Formula  Symmetry  Case  Theory  Result
chalcopyrite LiInS2  #122  Sb on the S site, doped with 25% antimony  r2SCAN+D3(BJ)  net μ_spin per cell 1 μB; largest atomic spin magnetic moment 0.311 μB
Ta3Al5  P4/mmm  -  DFT-PBE  a-axis lattice constant 3.975 Å; unit-cell edge length c 8.328 Å
TiO2  -  thin film exposing the (100) face, around 9 Å in thickness  HSEsol  calculated band gap 3.93 eV
ordered Ga0.5In0.5N  #156  O on the N site (next to 1 Ga and 3 In), doped with 12.5% oxygen  DFT-PBE  calculated ε(lowest unoccupied) − ε(highest occupied) 0.000 eV